Relaxed structures from a DFT study of W(NtBu)2(NMe2)2 adsorbed on bare In0.5Ga0.5As(110)

They can include metastable forms and reference structures, such as a clean host or a free molecule. Learned potentials proposed many of the starting structures, and made any amorphous part.

A slab (As40C12Ga20H30In20N4W), relaxed in r2SCAN+rVV10 with the first 32 atoms held:
127
Lattice="14.3476 0 0 -4.7253 13.5471 0 0 0 33" pbc="T T F"
As 2.444 0.86 5
As 12.024 4.247 5
As 7.255 7.634 5
As 2.487 11.021 5
As 9.668 0.518 5.185
As 4.9 3.905 5.185
As 0.132 7.292 5.185
As 9.711 10.679 5.185
In 9.822 3.061 5.726
In 5.054 6.448 5.726
In 0.286 9.835 5.726
In -4.482 13.222 5.726
Ga 2.691 3.124 5.833
Ga -2.077 6.511 5.833
Ga 7.503 9.898 5.833
Ga 2.734 13.285 5.833
As 5.932 0.875 7.337
In 13.05 3.345 7.277
As 1.163 4.262 7.337
In 8.282 6.731 7.277
As 10.743 7.649 7.337
In 3.514 10.118 7.277
As 5.975 11.035 7.337
In -1.255 13.505 7.277
Ga 5.899 3.35 7.38
Ga 1.131 6.737 7.38
Ga 10.71 10.124 7.38
Ga 5.942 13.51 7.38
As 13.013 0.725 7.492
As 8.245 4.112 7.492
As 3.476 7.498 7.492
As -1.292 10.885 7.492
As 9.54 0.831 9.431
As 4.789 4.206 9.434
As 0.001 7.619 9.418
As 9.626 10.983 9.448
As 2.287 0.661 9.544
In 2.33 3.285 9.473
Ga 9.48 3.315 9.484
As 11.844 4.077 9.528
Ga 4.722 6.69 9.476
In 11.892 6.702 9.492
As 7.089 7.451 9.533
Ga -0.08 10.102 9.53
In 7.167 10.074 9.465
As 2.292 10.844 9.513
In 2.351 13.465 9.492
Ga 9.54 13.465 9.474
As 13.076 0.844 11.442
As 3.55 7.606 11.446
As 8.314 4.225 11.48
Ga 3.495 10.067 11.529
Ga 13.037 3.305 11.568
As 1.024 4.107 11.585
Ga 8.26 6.691 11.597
As 10.604 7.482 11.646
As 5.833 10.858 11.568
As -1.157 10.96 11.61
Ga -1.277 13.423 11.613
As 5.797 0.685 11.656
In 5.857 3.31 11.693
In 1.084 6.735 11.652
In 10.702 10.112 11.723
In 5.902 13.478 11.673
Ga 2.579 3.058 13.1
Ga -2.141 6.402 13.112
Ga 7.36 9.797 13.1
Ga 2.694 13.163 13.114
In 9.846 3.083 13.225
In 5.035 6.477 13.235
In -4.516 13.255 13.22
In 0.304 9.908 13.566
As 2.751 10.824 13.719
As 2.542 0.728 13.766
As 12.192 4.06 13.768
As 7.383 7.465 13.783
As 4.641 4.004 13.95
As -0.075 7.338 13.923
As 9.39 10.794 13.947
As 9.457 0.619 13.96
H -2.159 11.511 14.774
H 3.156 7.968 14.988
H -0.012 12.666 14.994
H -2.323 9.823 15.311
C -1.894 10.794 15.557
N -0.425 10.686 15.658
H 11.734 6.921 15.76
H 2.34 6.678 15.883
C 3.178 7.376 15.91
C 0.162 12.03 15.87
H 4.109 6.802 15.962
H 1.239 11.946 16.032
H 4.222 9.912 16.201
H -0.367 5.795 16.326
H -2.344 11.151 16.493
H -0.298 12.522 16.734
C 11.455 6.833 16.812
H 10.94 5.88 16.952
H 10.768 7.647 17.051
C 3.089 8.309 17.122
H 5.21 8.755 17.117
N 1.857 9.054 17.076
C 4.261 9.297 17.102
W 0.155 9.484 17.253
C -0.688 5.748 17.367
N -0.998 8.171 17.449
H -1.186 4.79 17.533
C -1.638 6.903 17.69
H 0.194 5.798 18.007
H 4.223 9.952 17.974
H 2.289 6.776 18.428
C 3.119 7.483 18.413
H 4.056 6.928 18.488
N 0.007 10.577 18.85
H 1.982 11.291 18.752
C -2.039 6.847 19.169
H 3.032 8.14 19.281
H -1.974 10.036 19.292
H 11.82 5.895 19.388
H 11.616 7.654 19.411
C 1.12 11.33 19.413
H 0.833 12.378 19.556
C -1.154 10.602 19.727
H -1.156 6.941 19.804
H -1.484 11.635 19.885
H 1.405 10.923 20.392
H -0.908 10.174 20.708

A slab (As40C12Ga20H30In20N4W), relaxed in r2SCAN+rVV10 with the first 32 atoms held:
127
Lattice="14.3476 0 0 -4.7253 13.5471 0 0 0 33" pbc="T T F"
As 2.444 0.86 5
As 12.024 4.247 5
As 7.255 7.634 5
As 2.487 11.021 5
As 9.668 0.518 5.185
As 4.9 3.905 5.185
As 0.132 7.292 5.185
As 9.711 10.679 5.185
In 9.822 3.061 5.726
In 5.054 6.448 5.726
In 0.286 9.835 5.726
In -4.482 13.222 5.726
Ga 2.691 3.124 5.833
Ga -2.077 6.511 5.833
Ga 7.503 9.898 5.833
Ga 2.734 13.285 5.833
As 5.932 0.875 7.337
In 13.05 3.345 7.277
As 1.163 4.262 7.337
In 8.282 6.731 7.277
As 10.743 7.649 7.337
In 3.514 10.118 7.277
As 5.975 11.035 7.337
In -1.255 13.505 7.277
Ga 5.899 3.35 7.38
Ga 1.131 6.737 7.38
Ga 10.71 10.124 7.38
Ga 5.942 13.51 7.38
As 13.013 0.725 7.492
As 8.245 4.112 7.492
As 3.476 7.498 7.492
As -1.292 10.885 7.492
As 9.571 0.827 9.438
As 4.752 4.222 9.413
As 9.584 11.007 9.428
As 2.261 0.714 9.509
Ga 9.513 3.314 9.474
Ga 4.701 6.701 9.491
In 11.916 6.68 9.469
As 7.065 7.465 9.523
As 0.035 7.569 9.452
Ga -0.037 10.05 9.463
In 7.126 10.088 9.489
As 2.323 10.833 9.534
In 2.388 13.458 9.47
Ga 9.523 13.493 9.492
In 2.276 3.342 9.553
As 11.884 4.06 9.55
As 8.299 4.227 11.421
As -1.221 11 11.403
As 13.101 0.856 11.509
As 3.529 7.602 11.496
Ga -1.251 13.455 11.507
As 5.813 0.701 11.593
In 5.84 3.324 11.637
Ga 13.075 3.337 11.632
Ga 8.254 6.685 11.557
As 10.586 7.49 11.577
Ga 3.496 10.07 11.596
As 5.843 10.862 11.645
In 1.073 6.664 11.739
In 10.672 10.103 11.664
In 5.918 13.492 11.704
As 1.097 4.03 11.798
Ga -2.21 6.47 13.112
Ga 7.427 9.778 13.128
Ga 2.647 13.2 13.118
In 9.78 3.107 13.207
In 5.069 6.458 13.236
In 0.276 9.926 13.197
In -4.429 13.194 13.209
Ga 2.566 2.974 13.566
As 2.681 0.523 13.711
As 12.094 4.137 13.775
As 7.422 7.436 13.763
As 2.629 10.86 13.784
As 4.779 3.986 13.93
As -0.178 7.487 13.95
As 9.419 0.644 13.965
As 9.487 10.744 13.958
H -0.092 2.556 14.8
H 0.524 4.902 14.85
H 5.939 0.945 15.327
H 2.183 5.385 15.266
N 1.772 3.318 15.482
C 1.352 4.737 15.543
C 0.57 2.472 15.669
H 0.858 1.43 15.808
H 6.113 2.502 16.145
H 5.658 6.209 16.227
H -0.498 12.912 16.163
C 5.814 1.467 16.289
H 1.009 5.003 16.549
H 0.016 2.802 16.553
H 4.037 6.864 16.556
N 4.428 1.378 16.713
C 4.072 0.004 17.04
H 6.474 0.985 17.02
W 3.209 2.87 16.984
C 4.981 6.55 17.011
N 4.138 4.318 17.329
H -1.701 13.478 17.328
H 5.432 7.415 17.503
H 6.734 4.603 17.803
H -0.027 13.178 17.86
C 4.741 5.424 18.023
N 2.166 2.395 18.313
C 6.079 4.954 18.602
H 2.853 6.216 18.733
H -0.167 1.192 18.777
H -0.04 3.704 19.093
H 6.577 5.774 19.123
C 3.818 5.912 19.142
H 5.919 4.135 19.306
H 1.152 0.161 19.351
C 0.587 1.071 19.557
C 1.522 2.286 19.594
H 4.262 6.766 19.658
C 0.714 3.558 19.869
H 1.368 4.43 19.884
H 3.652 5.115 19.868
H 0.077 0.954 20.516
H 3.18 1.193 20.459
C 2.593 2.089 20.671
H 3.27 2.944 20.696
H 0.205 3.485 20.833
H 2.129 1.979 21.653

A slab (As40C12Ga20H30In20N4W), relaxed in r2SCAN+rVV10 with the first 32 atoms held:
127
Lattice="14.3476 0 0 -4.7253 13.5471 0 0 0 33" pbc="T T F"
As 2.444 0.86 5
As 12.024 4.247 5
As 7.255 7.634 5
As 2.487 11.021 5
As 9.668 0.518 5.185
As 4.9 3.905 5.185
As 0.132 7.292 5.185
As 9.711 10.679 5.185
In 9.822 3.061 5.726
In 5.054 6.448 5.726
In 0.286 9.835 5.726
In -4.482 13.222 5.726
Ga 2.691 3.124 5.833
Ga -2.077 6.511 5.833
Ga 7.503 9.898 5.833
Ga 2.734 13.285 5.833
As 5.932 0.875 7.337
In 13.05 3.345 7.277
As 1.163 4.262 7.337
In 8.282 6.731 7.277
As 10.743 7.649 7.337
In 3.514 10.118 7.277
As 5.975 11.035 7.337
In -1.255 13.505 7.277
Ga 5.899 3.35 7.38
Ga 1.131 6.737 7.38
Ga 10.71 10.124 7.38
Ga 5.942 13.51 7.38
As 13.013 0.725 7.492
As 8.245 4.112 7.492
As 3.476 7.498 7.492
As -1.292 10.885 7.492
As 9.574 0.826 9.438
As 4.762 4.213 9.43
As 0.028 7.582 9.446
As 9.588 11.005 9.428
As 2.269 0.709 9.515
In 2.285 3.335 9.538
Ga 9.498 3.312 9.477
As 11.862 4.065 9.538
Ga 4.703 6.693 9.49
In 11.909 6.686 9.475
As 7.068 7.457 9.527
Ga -0.041 10.062 9.468
In 7.132 10.08 9.485
As 2.323 10.833 9.533
In 2.392 13.456 9.464
Ga 9.53 13.491 9.49
As 8.306 4.223 11.447
As -1.218 11.007 11.42
As 13.111 0.852 11.503
As 3.534 7.598 11.49
Ga -1.243 13.465 11.524
As 5.83 0.683 11.597
Ga 13.041 3.332 11.608
Ga 8.249 6.684 11.57
As 10.581 7.497 11.587
Ga 3.498 10.062 11.59
As 5.848 10.852 11.638
In 5.859 3.298 11.655
As 1.04 4.061 11.727
In 1.068 6.688 11.73
In 10.672 10.113 11.672
In 5.933 13.48 11.694
Ga -2.21 6.465 13.112
Ga 7.43 9.787 13.136
Ga 2.658 13.185 13.144
In 9.8 3.087 13.217
In 0.282 9.915 13.206
In -4.435 13.216 13.239
In 5.071 6.493 13.26
Ga 2.454 3.025 13.48
As 2.671 0.586 13.711
As 12.109 4.13 13.767
As 7.429 7.443 13.785
As 2.644 10.834 13.778
As 4.671 4.008 13.875
As 9.457 0.616 13.954
As -0.177 7.474 13.952
As 9.49 10.757 13.969
H 5.883 0.214 14.8
H 7.085 2.529 15.116
H 0.845 5.125 15.066
H -0.157 3.017 15.175
N 1.925 3.339 15.428
H 2.583 5.355 15.352
H 0.778 1.576 15.672
C 1.704 4.783 15.65
C 0.668 2.652 15.796
C 5.688 0.344 15.89
C 6.7 2.489 16.147
H 0.083 13.287 16.106
N 5.469 1.728 16.208
H 1.837 13.492 16.422
W 3.685 2.536 16.49
H 6.537 3.511 16.48
H 1.504 4.98 16.708
H -3.396 12.696 16.715
H 7.47 2.016 16.771
H 0.425 2.853 16.843
H -1.758 12.111 17.016
N 2.879 1.228 17.327
C -2.655 12.509 17.494
N 4.06 3.87 17.565
H 5.068 6.298 17.777
H 3.315 6.402 17.998
H 0.318 0.905 18.215
H -3.051 11.752 18.174
C 2.388 0.253 18.26
C 4.249 6.087 18.466
H 6.369 4.405 18.812
C 4.206 4.591 18.799
H -0.329 13.199 18.818
C 1.117 0.769 18.944
H 2.085 4.545 19.248
C -1.246 13.537 19.305
H 1.305 1.723 19.437
H 4.396 6.674 19.375
C 5.523 4.161 19.457
H 5.523 3.084 19.632
H 0.777 0.05 19.692
C 3.03 4.285 19.729
H 3.703 0.902 19.86
H 3.013 3.222 19.973
H -1.573 12.769 20.009
H 5.654 4.675 20.411
H 3.116 4.854 20.657

A slab (As40C12Ga20H30In20N4W), relaxed in r2SCAN+rVV10 with the first 32 atoms held:
127
Lattice="14.3476 0 0 -4.7253 13.5471 0 0 0 33" pbc="T T F"
As 2.444 0.86 5
As 12.024 4.247 5
As 7.255 7.634 5
As 2.487 11.021 5
As 9.668 0.518 5.185
As 4.9 3.905 5.185
As 0.132 7.292 5.185
As 9.711 10.679 5.185
In 9.822 3.061 5.726
In 5.054 6.448 5.726
In 0.286 9.835 5.726
In -4.482 13.222 5.726
Ga 2.691 3.124 5.833
Ga -2.077 6.511 5.833
Ga 7.503 9.898 5.833
Ga 2.734 13.285 5.833
As 5.932 0.875 7.337
In 13.05 3.345 7.277
As 1.163 4.262 7.337
In 8.282 6.731 7.277
As 10.743 7.649 7.337
In 3.514 10.118 7.277
As 5.975 11.035 7.337
In -1.255 13.505 7.277
Ga 5.899 3.35 7.38
Ga 1.131 6.737 7.38
Ga 10.71 10.124 7.38
Ga 5.942 13.51 7.38
As 13.013 0.725 7.492
As 8.245 4.112 7.492
As 3.476 7.498 7.492
As -1.292 10.885 7.492
As 9.542 0.832 9.432
As 4.789 4.208 9.435
As 0.003 7.62 9.417
As 9.626 10.986 9.447
As 2.288 0.663 9.545
In 2.33 3.287 9.474
Ga 9.481 3.315 9.485
As 11.846 4.078 9.53
Ga 4.723 6.692 9.477
In 11.895 6.703 9.492
As 7.091 7.452 9.533
Ga -0.079 10.104 9.529
In 7.169 10.075 9.464
As 2.293 10.846 9.513
In 2.353 13.467 9.492
Ga 9.541 13.469 9.475
As 13.078 0.847 11.446
As 3.553 7.607 11.45
As 8.316 4.226 11.48
Ga 3.498 10.069 11.528
Ga 13.04 3.309 11.571
As 1.028 4.107 11.59
In 1.087 6.736 11.65
Ga 8.269 6.693 11.592
As 10.614 7.483 11.649
As 5.835 10.86 11.567
As -1.156 10.961 11.605
Ga -1.274 13.425 11.611
As 5.798 0.689 11.655
In 5.857 3.314 11.695
In 10.704 10.112 11.719
In 5.903 13.481 11.675
Ga 2.585 3.055 13.104
Ga -2.134 6.409 13.126
Ga 7.365 9.799 13.095
Ga 2.693 13.168 13.118
In 9.845 3.084 13.227
In 5.042 6.478 13.238
In -4.51 13.258 13.222
In 0.304 9.913 13.56
As 2.75 10.828 13.715
As 2.552 0.723 13.769
As 12.19 4.064 13.773
As 7.392 7.466 13.775
As -0.063 7.34 13.925
As 9.393 10.796 13.944
As 9.457 0.62 13.961
As 4.644 4.007 13.957
H -2.163 11.5 14.801
H 3.473 8.191 15.094
H 0.003 12.646 15.076
H -2.344 9.817 15.318
N -0.422 10.646 15.649
C -1.89 10.776 15.576
H 2.924 6.67 15.834
C 0.178 11.969 15.921
C 3.537 7.56 15.988
H 4.576 7.257 16.146
H 1.253 11.866 16.077
H -1.525 5.826 16.494
H 3.81 10.247 16.485
H -2.312 11.135 16.524
H 0.178 6.223 16.741
H -0.271 12.412 16.815
N 1.663 8.7 16.971
C -0.817 6.331 17.163
H 11.103 7.463 17.194
C 3.04 8.357 17.206
W 0.017 9.273 17.166
N -1.165 7.736 17.303
C 3.878 9.625 17.378
H 4.927 9.364 17.54
C -2.498 7.898 17.87
H -2.739 8.951 18.011
H -0.859 5.832 18.14
H 3.525 10.199 18.235
H 2.513 6.585 18.341
C 3.12 7.483 18.462
N -0.243 10.23 18.62
H 4.153 7.184 18.651
H -2.575 7.389 18.839
H 2.751 8.036 19.328
H 1.723 11.903 19.346
H -0.654 12.807 19.254
H -2 11.804 19.817
C -0.067 10.824 19.917
C -0.957 12.069 19.999
H 2.031 10.324 20.084
C 1.398 11.212 20.126
H -1.542 9.524 20.832
H 0.115 8.904 20.902
C -0.498 9.804 20.977
H -0.881 12.526 20.988
H 1.536 11.692 21.098
H -0.384 10.223 21.979
